DFT results

## RhMnTiGe, thin (110)-oriented layer, thickness of about 13 Å, with substitution of the outermost Ge by Si
PBEsol results
density of states within about 0.2 eV of the Fermi level: 0.496 states/eV per atom
spin polarisation near the Fermi level: -43.81 %
largest spin moment on one atom: 2.702 μB

## AuPdCa₂, thin (110)-oriented layer, slab thickness of about 10 Å
r2SCAN results
density of states within about 0.2 eV of the Fermi level: 0.419 states/eV per atom

## SnCu₂LaSb(110) surface (P4/nmm), t_film = 4.4 Å
r2SCAN+SOC results
remark: doubtful
density of states within about 0.2 eV of the Fermi level: 0.483 states/eV per atom

## Pt₃NbTi₂(001) surface (Imma), t_film = 5.9 Å
r2SCAN results
density of states within about 0.2 eV of the Fermi level: 0.812 states/eV per atom
spin polarisation near the Fermi level: 1.70 %
largest spin moment on one atom: 0.942 μB

## Pd₃S₂(101̄1) surface (R32), t_film = 13.1 Å
r2SCAN+SOC results
density of states within about 0.2 eV of the Fermi level: 0.416 states/eV per atom

## PtNi2Cu3 (Cm), (010) surface, 3.9 Å film
HSE06 results
density of states within about 0.2 eV of the Fermi level: 0.258 states/eV per atom
largest spin moment on one atom: 0.990 μB

## CuNiZrSi₂ (I4̄m2)
HISS+SOC results
density of states within about 0.2 eV of the Fermi level: 0.188 states/eV per atom

## SnHf₂ (I4/mmm)
rev-vdW-DF2 results
density of states within about 0.2 eV of the Fermi level: 0.514 states/eV per atom
mean Fermi velocity: 3.314 10⁵ m/s